First-principles data

We ran PBEsol on HSE06 geometries on the phosphorus–manganese complex (PN–MnGa) in wurtzite gallium nitride [P63mc, #186] (charge 0, spin 2, about C3v symmetry, nucleus: Ga with 3 N at 1.93 to 1.94 Å and 1 P at 2.24 Å, 3.74 Å from the atom with the most spin, mean of 3 alike) and found that its ⁶⁹Ga quadrupole coupling constant is -6.24 MHz and its Voronoi spin population of the atom is 0.013 electrons.